Computed values

Ga2B2As3Sb (space group P3m1), +2% biaxial strain parallel to (10-10) by DFT-PBEsol → density of states within about 0.2 eV of the Fermi energy 0.229 states/eV per atom, strain-induced change in total energy 6.959 meV per atom, average in-plane normal stress (+ tensile, − compressive) 2.919 GPa
MgCo2AsP (space group I4mm) by HISS → density of states within about 0.2 eV of the Fermi energy 0.427 states/eV per atom
Pb2SnZnTe4 (space group P4/mmm), at 8 GPa by DFT-PBEsol → density of states within about 0.2 eV of the Fermi energy 0.221 states/eV per atom
ZrNiSi (space group P-62m), lattice parameters set to ZrRuSi values by HISS+SOC → density of states within about 0.2 eV of the Fermi energy 0.185 states/eV per atom